## CdHgS2 (P3m1), (11-20) surface, 6.3 Å film
PBE+D3(BJ) results
electron affinity: 4.11 eV